formula, space group, system, method, remark, energy of substitution [eV]
RuCuO4, Pnc2, "Fe substituting for Ru, 1 in 4", PBEsol, doubtful, 0.0
chalcopyrite CuInTe2, -, "Ga_{In} center, 1 of 8 replaced", HSE06, -, 0.1
RuAl2, "Fddd, #70", "Zr_{Al} center, 1 of 16 replaced", PBEsol, -, 1.8
ε-FeSi, -, "Ru_{Si} center, 1 of 16 replaced", AM05, doubtful: it includes the strain energy of another functional's geometry, 3.8
NbCo2, "Fd-3m, #227", "Au_{Nb} center, 1 of 8 replaced", PET-OMat-S (machine-learned potential), -, 0.4
SrSi2-type BaSi2, -, "Cs_{Ba} center, 1 of 16 replaced", r2SCAN+D3(BJ)-ATM, doubtful, 2.2
La4SnSb2, I-42d, "In substituting for Sn, 1 in 4", HSE06, -, 0.9
Cu3Mo2O9, "P-1, #2", "H_{O} center (site 3 of 9), 1 of 18 replaced", vdW-DF-cx, doubtful: it includes the strain energy of another functional's geometry, 2.6
In7Te10, "R32, #155", "Mg_{In} center (site 1 of 3), 1 of 14 replaced", PBEsol, -, 0.0
HfGe, "Fm-3m, #225", "As_{Ge} center, 1 of 16 replaced", N12, -, -0.8
TaMnB4, "P6/mmm, #191", "Co_{Mn} center, 1 of 8 replaced", r2SCAN, doubtful: it includes the strain energy of another functional's geometry, 1.5
LaYNi2Ge4, C2, "As substituting for Ge (site 1 of 4), 1 in 16", BEEF-vdW, doubtful: it includes the strain energy of another functional's geometry, -0.2
RhPtSi, "F-43m, #216", "Au_{Pt} center, 1 of 8 replaced", r2SCAN+SOC, -, 1.0
L12 Ni3Sn, -, "W_{Sn} center, 1 of 8 replaced", PBEsol, doubtful, 0.2
rhombohedral LaAlO3, R-3c, "Sn substituting for Al, 1 in 8", PET-OMat-S+D3(BJ) (machine-learned potential), -, 5.4
Sb4O5Cl2, "P2_1/c, #14", "F_{Cl} center, 1 of 8 replaced", r2SCAN, -, -1.6
Hf4TaSe10, P-3m1, "As substituting for Se (site 1 of 5), 1 in 40", HSE06+D3(BJ), doubtful: it includes the strain energy of another functional's geometry, 2.3
ordered In0.75Ga0.25Te0.25Se0.75, "Cm, #8", "Br_{Te} center (next to 3 In), 1 of 6 replaced", HSE06+D3(BJ), doubtful: it includes the strain energy of another functional's geometry, 0.2
ZnIn2Se4, -, "Ga_{Zn} center in a sheet, 1 of 4 replaced", PET-OMat-S (machine-learned potential), -, -0.5
TiV4W, "F-43m, #216", "Nb_{W} center, 1 of 4 replaced", PET-OMat-S (machine-learned potential), -, 0.3
SrFe2OSe2, "Pmmn, #59", "Ba_{Sr} center, 1 of 4 replaced", r2SCAN+rVV10, not the ground state; doubtful: it includes the strain energy of another functional's geometry, 0.0
La3Ni4Ga2, "C2/m, #12", "Al_{Ga} center, 1 of 6 replaced", PBEsol, -, 0.2
Ti2NbTa2C5, "R-3m, #166", "Mg_{Ti} center, 1 of 8 replaced", r2SCAN+D3(BJ)-ATM, -, 3.3
pyrite-type FeF2, -, "Cu_{Fe} center, 1 of 16 replaced", r2SCAN+rVV10, -, -2.2
Cd2SnO4, Pbam, "Al substituting for Sn, 1 in 4", HSE06, -, -0.6
A15 Mo3Al, "Pm-3n, #223", "W_{Al} center, 1 of 8 replaced", PBEsol, -, 1.7
Mn5Si3-type Y5Si3, -, "As_{Si} center, 1 of 12 replaced", r2SCAN+SOC, doubtful: it includes the strain energy of another functional's geometry, -1.4
Sc2Hf2Ir3, R-3m, "Pd substituting for Ir (11-fold site), 1 in 21", LDA, doubtful: it includes the strain energy of another functional's geometry, 0.8
La2AgCu3As4, C222, "Ge substituting for As (site 2 of 3), 1 in 12", HSE06, doubtful: it includes the strain energy of another functional's geometry, 0.3
In2Ga5P7, "Cm, #8", "Sn_{In} center (site 2 of 2), 1 of 4 replaced", LDA, doubtful: it includes the strain energy of another functional's geometry, 1.2
rock-salt ScS, -, "Ge_{Sc} center, 1 of 16 replaced", HSE06, -, 4.3
monoclinic HfO2, P21/c, "Rh substituting for Hf, 1 in 8", PBEsol, doubtful: two programs disagree under PBEsol, 9.7